{"formula": "gas-phase dissociative ionization e⁻ + AlMe(OEt) → Al(OEt) + CH3⁺ + 2 e⁻", "xc": "B2GP-PLYP-D3(BJ)//ωB97X-D3(BJ)", "remark": "not checked against measurements", "reaction threshold energy from thermochemistry at 0 K [eV]": 11.12}
{"formula": "gas-phase dissociative electron attachment e⁻ + SiMe3(O2CH) → SiMe2(O2CH) + CH3⁻", "xc": "r2SCAN-D4//ωB97X-D3(BJ)", "remark": "not checked against measurements", "reaction threshold energy from thermochemistry at 0 K [eV]": 3.78}
{"formula": "gas-phase dissociative ionization e⁻ + GaCl3(OMe2) → GaCl2(OMe2) + Cl⁺ + 2 e⁻", "xc": "B2GP-PLYP-D3(BJ)//ωB97X-D3(BJ)", "remark": "not checked against measurements", "reaction threshold energy from thermochemistry at 0 K [eV]": 17.33}
{"formula": "the gas-phase ion-pair formation e⁻ + Pt(C2H4)(CO)2 → Pt(C2H4)(CO)⁻ + CO⁺ + e⁻", "xc": "r2SCAN-D4//ωB97X-D3(BJ)", "remark": "not checked against measurements", "reaction threshold energy from thermochemistry at 0 K [eV]": 14.56}
{"formula": "dissociative electron capture by gaseous SeO2Br2 to give SeOBr2⁻ and atomic oxygen", "xc": "PBE0-D3(BJ)//ωB97X-D3(BJ)", "remark": "not checked against measurements", "reaction threshold energy from thermochemistry at 0 K [eV]": -0.77}
{"formula": "SnF2I⁺ formation from gas-phase SnF3I (e⁻ + SnF3I → SnF2I⁺ + F + 2e⁻)", "xc": "CCSD(T)//ωB97X-D3(BJ)", "remark": "not checked against measurements", "reaction threshold energy from thermochemistry at 0 K [eV]": 13.53}
{"formula": "the gas-phase dissociative ionization e⁻ + SeO2(OH)2 → SeO2(OH)⁺ + OH + 2 e⁻", "xc": "CCSD(T)//ωB97X-D3(BJ)", "remark": "not checked against measurements", "reaction threshold energy from thermochemistry at 0 K [eV]": 13.15}
{"formula": "dissociative ionization of gaseous AsI by electron impact to give As + I⁺ + 2 e⁻", "xc": "r2SCAN-D4//ωB97X-D3(BJ)", "remark": "not checked against measurements", "reaction threshold energy from thermochemistry at 0 K [eV]": 12.64}